First-principles data

Hf3ZrSe8 (P1)
functional: LAK
remark: doubtful: it includes the strain energy of another functional's geometry
ZrSe2–HfSe2 mixing energy (Pca21 endmembers as reference): 0.100 meV atom⁻¹

HfZrSe4 (Pc)
functional: hybrid DFT (HSE06)
remark: doubtful: it includes the strain energy of another functional's geometry
ZrSe2–HfSe2 mixing energy (Pca21 endmembers as reference): 0.032 meV atom⁻¹